DFT results

We ran HISS on interstitial oxygen near the interface of SiO2 on Si3N4 (0.5 Å into the amorphous Si3N4 from interface 1, bonded to 2 Si at charge +1, bonded to 2 Si at charge -2, Fermi level at the VBM of amorphous Si3N4, against O2 molecules) (remark: one site in one model; its depth differs with its charge; not checked against measurements) and found that its defect formation energy in charge state -2 is 3.43 eV.
We ran DFT-PBEsol on P21/c Hf0.5Zr0.5O2 co-doped with 6.25% Y and 3.12% Ge on the cation sublattice, charge-compensated by vacancies on 1.56% of O sites (fully relaxed, single Zr15Hf14Y2GeO63 SQS) and found that its tr(ε^S)/3 (static, relative) is 19.1, its lowest principal static dielectric constant at constant strain is 16.1, its middle eigenvalue of the static dielectric tensor at fixed strain is 19.8 and its highest principal static k value at fixed strain is 21.4.
When the dissociation of SiH2Br2* into SiHBr2* and H* on Si-terminated hexagonal MoSi2(10-11) is calculated with harmonic transition-state theory on rev-vdW-DF2 (remark: this method missed its lab check on barriers; the saddle is mainly another motion than the bond's breaking; further bonds break past the saddle), the log10 of the forward rate constant in s⁻¹ at 200 °C is 9.9, the log10 of the forward rate constant in s⁻¹ at 300 °C is 10.3, the log10 of the forward rate constant in s⁻¹ at 400 °C is 10.5 and the log10 of the reaction probability per incident gas molecule at 300 °C is -2.1.
We ran binary-encounter-Bethe (BEB) theory on Hartree-Fock orbitals with an ωB97M-V threshold on gaseous SrBr2 (name: strontium dibromide) (remark: not checked against measurements) and found that its maximum total electron-impact ionization cross section is 12.9 Å² and its position of the maximum in the electron ionisation cross-section is 52 eV.
We ran DFT-r2SCAN on a freestanding 1.23-nm-thick (111)-oriented thin film of cobalt disilicide (Fm-3m, cubic) (12-atomic-layer slab, Si-terminated on both sides, unrelaxed spacing of 0.77 Å to the subsurface Co layer, ordered N adlayer (8.2 atoms/nm²) on the top surface, T = 300 K, transport along [10-1], projected onto atomic spheres) (remark: the adsorbed layer is unstable against desorbing as molecules) and found that its proportion of the total ballistic conductance G_bal in atomic plane 6 from the top (a plane of silicon) is 2.4 %, its proportion of the total ballistic conductance G_bal in atomic plane 7 from the top (a plane of silicon) is 2.7 %, its proportion of the total ballistic conductance G_bal in atomic plane 8 from the top (a plane of cobalt) is 18.5 %, its proportion of the total ballistic conductance G_bal in atomic plane 9 from the top (a plane of silicon) is 2.6 %, its proportion of the total ballistic conductance G_bal in atomic plane 10 from the top (a plane of silicon) is 3.0 % and its proportion of the total ballistic conductance G_bal in atomic plane 11 from the top (a plane of cobalt) is 24.0 %.
We ran ωB97M-V//PBE0-D3(BJ) on the gas-phase reaction TiI3 → TiI2 + I (remark: unsure, as CCSD(T) disagrees) and found that its BDE_298 is 249.5 kJ mol⁻¹, its Gibbs free energy change of the reaction at 298 K and 1 bar is 211 kJ mol⁻¹, its Gibbs free energy change of the reaction at 500 K and 1 bar is 184 kJ mol⁻¹ and its Gibbs free energy change of the reaction at 700 K and 1 bar is 156 kJ mol⁻¹.
We ran rev-vdW-DF2 on iPr-dad adsorbed on Al/Co-terminated CoAl(110) (iPr-dad: 1,4-diisopropyl-1,4-diazabutadiene) and found that its adsorption-induced change in zero-point energy is 0 eV, its net atoms-in-molecules (AIM) charge of the adsorbate is -1.63 e, its adsorption-induced work function shift Δφ for a surface area of 1.6 nm² per adsorbate is -0.75 eV and its highest-frequency harmonic mode of the adsorbate is 3013 1/cm.
When an isolated [100] wire in vacuum, 0.83 nm in diameter, of IrAl (Pm-3m, cubic) (12 atoms per unit cell, composition Al6Ir6, T = 300 K, transport along the wire axis, projected onto atomic spheres) is calculated with DFT-r2SCAN, the fraction of the ballistic conductance carried by undercoordinated atoms is 84.0 %.
We ran r²SCAN+rVV10 on one Ne atom in glassy TiO2 (one amorphous cell, at its Ti5O5 ring bottleneck, nearest atom 1.34 Å from the center in the gas-free matrix, minimum penetrant–matrix distance Ne–O 2.27 Å) (remark: a learned potential made the glass; bonds of the glass change; the top is approximate, as no saddle converged) and found that its jump length across the barrier is 4.0 angstrom, its greatest start-to-end displacement of an atom of the glass matrix in the activated hop is 0.5 angstrom, its energy barrier for that single jump from its higher-energy side at coarser settings is 0.74 eV and its barrier height of that single hop above the lower of its two minima, at coarser numerical settings is 1.11 eV.
We ran rev-vdW-DF2 on O2* → 2 O* on O-precovered Rh(111) (9.9 O/nm²) (A = 1.01 nm²) (remark: this method missed its lab check on clean surfaces' barriers; the layer rearranges into a higher form than its reference, and a lower one may exist; the search may have missed a lower arrangement of the layer; any barrier to entering the layer is left out) and found that its transition-state energy relative to the gas-phase reactant is 0.17 eV.
When the gas-phase dissociative electron attachment e⁻ + InEtCl2 → InEtCl⁻ + Cl is calculated with r²SCAN-D4//ωB97X-D3(BJ) (remark: not checked against measurements), the minimum energy thermochemically required for the reaction at 0 K is 1.92 eV.
When Mg3In (P6_3/mmc, hexagonal) (geometry optimized at the r²SCAN level) is calculated with PBEsol + Boltzmann transport with a constant mean free path (remark: the same calculation in r2SCAN missed its lab check; the mean Hall coefficient's sign depends on the scattering that is assumed), the ordinary Hall coefficient R_0 at 295 K in a weak field parallel to a (negative for electron-like carriers) is -1.19 ×10⁻¹⁰ m³/C, the ordinary part of the weak-field Hall coefficient at 295 K for H//c (R_H < 0 if electron-like) is -3.34 ×10⁻¹⁰ m³/C and the ordinary R_H at 295 K (low-field limit, directional average, negative if electron-like) is -1.91 ×10⁻¹⁰ m³/C.
When N adsorbed on free-standing single-layer 2H-WS2 is calculated with DFT-HSE06, the favoured charge state q for E_F in the middle of the gap is 0.00 e, the highest stable charge state is 1 e and the lowest stable charge state is -1 e.
When Cl on O's site in amorphous InGaZnO4 (at an O site originally bonded to Ga at 1.83 Å, Ga at 1.85 Å, Zn at 1.96 Å) is calculated with HISS (remark: a learned potential made the glass; not checked against measurements; one site in one model), the reaction energy for filling the oxygen vacancy with ½Cl2 (charge state 0 → +1, Fermi level at the CBM, negative if favorable) is -1.93 eV and the reaction energy for filling the oxygen vacancy with ½Cl2 (charge state +2 → +1, Fermi level at the CBM, negative if favorable) is -2.53 eV.
We ran DFT-r2SCAN on the C54 TiSi2(001)/TiSi2(001) interface with 6.8 B atoms/nm² (stacking order from bottom to top, parallel close-packed directions, axes chosen so that a < b < c) (remark: an idealized interface; a lower structure may exist) and found that its Bader net charge per nm² of interface, B is -16.4 e/nm².
When H substituting for Si in an off-center position in nickel disilicide (Fm-3m, cubic) is calculated with DFT-r2SCAN (remark: the real crystal may never be dilute in its defects), the relaxation volume in a 192-site supercell is -6.4 Å3, the minimum interatomic distance between the defect atom and Ni is 1.57 angstrom, the off-center displacement of the H defect atom is 1.10 angstrom and the Bader net charge of the hydrogen atom forming the defect is -0.41 e.
We ran DFT-r2SCAN on the complex formed by an interstitial nitrogen atom and an interstitial oxygen atom in 4H-silicon carbide (P6_3mc, hexagonal) (4H, q = -1, Cs symmetry) and found that its nitrogen–carbon bond distance in the defect center is 1.416 angstrom, its oxygen–carbon bond distance in the defect center is 1.430 angstrom and its total spin magnetic moment is 0 μB.
When In_3 cluster on monolayer WSe2 (most stable flat-lying geometry) is calculated with r²SCAN+rVV10, the shortest In-In bond length in the cluster is 3.03 angstrom, the closest contact with a surface Se atom is 2.84 angstrom, the Q_Bader of the cluster is 0.56 e, the μ_spin(cluster), Hirshfeld is 0.7 μB and the E_adh, frozen free-cluster reference (positive = bound) is 1.42 eV.
We ran r²SCAN+rVV10 on a vacuum-separated Hf0.5Zr0.5O2 (001) slab containing 6 cation planes and constructed from the non-centrosymmetric orthorhombic structure (space group Pca2_1) (polar axis c, Hf and Zr in alternate planes, with 2 × (F⁻ added on the positive face and O replaced by F on the negative face) per 26 Å² cell, faces named by its polarization as cut) (remark: not checked against measurements; the film left that phase as it relaxed, and what it became depends on the search) and found that its relative change in interlayer spacing from the bulk value for cation layers 1 and 2 (layer 1 at the positive face of the polarisation) is 2.4 %, its relative change in interlayer spacing from the bulk value for cation layers 2 and 3 (layer 1 at the positive face of the polarisation) is 2.7 %, its relative change in interlayer spacing from the bulk value for cation layers 3 and 4 (layer 1 at the positive face of the polarisation) is 3.1 %, its relative change in interlayer spacing from the bulk value for cation layers 4 and 5 (layer 1 at the positive face of the polarisation) is 2.7 % and its relative change in interlayer spacing from the bulk value for cation layers 5 and 6 (layer 1 at the positive face of the polarisation) is 2.4 %.
When V_O+H+F near the interface of amorphous Al2O3 on amorphous In3GaZn2O8 (at a depth of 0.4 Å in amorphous Al2O3 from interface 1) is calculated with HISS (remark: one site in one model; shallow levels aren't counted), the stable charge state q for any E_F in the a-In3GaZn2O8 gap is 2 e.
When C49 HfSi2 (Cmcm) is calculated with RPBE (remark: not checked against measurements), the electron-phonon coupling constant λ is 0.261, the transport electron-phonon coupling constant λ_tr along a is 0.261, the b-axis transport EPC constant is 0.261, the λ_tr along the c axis is 0.254 and the Allen-Dynes logarithmic average phonon frequency is 22.4 meV.
We ran r²SCAN ΔSCF on the complex formed by oxygen-site nitrogen and the zinc self-interstitial in wurtzite zinc oxide (charge +1, atom: Zn with 4 O at 1.92 to 2.32 Å, 1 N at 2.03 Å and 5 Zn at 2.42 to 2.72 Å, part of the defect) (remark: such values missed their lab check, which had only other elements) and found that its change in zinc 2p binding energy from its perfect-crystal value is 1.36 eV, its Zn 2p initial-state CLS vs. defect-free bulk is 1.74 eV and its ΔE_B(Zn 2p) due to final-state effects (vs. the pristine host) is -0.38 eV.
We ran r²SCAN+rVV10 on O-site co-substituted BaTiO3 perovskite (1 N + 1 F, 8-f.u. cell) (most favorable arrangement found, cell and ions relaxed, space group Cm (No. 8), referred to pseudo-cubic axes a ≤ b ≤ c) (remark: this method missed its lab check; the cell is polar, so this may be a frozen ferroelectric's response) and found that its soft-mode frequency (E ∥ a) is 100 1/cm, its b-axis soft-mode frequency is 100 1/cm, its ω_soft (E ∥ c) is 162 1/cm, its soft-mode share of the a-axis lattice permittivity is 0.11, its soft-mode dielectric strength normalised to the sum over all polar phonons (E ∥ b) is 0.11 and its Δε_soft/ε_ion along c is 0.15.
We ran r²SCAN+rVV10 on EtNH2 adsorbed on hydroxylated monoclinic HfO2(-111), with 2.3 terminal OH and 2.3 bridging OH per nm² (molecularly adsorbed at 0.76 per nm²) and found that its minimum N-Hf distance between adsorbate N and surface Hf is 2.35 angstrom, its shortest donor-H-to-acceptor distance in N-H···O hydrogen bonds from the adsorbate is 1.90 angstrom, its largest Δr(N–H) upon adsorption is 0.016 angstrom and its largest Δr(C–N) upon adsorption is 0.011 angstrom.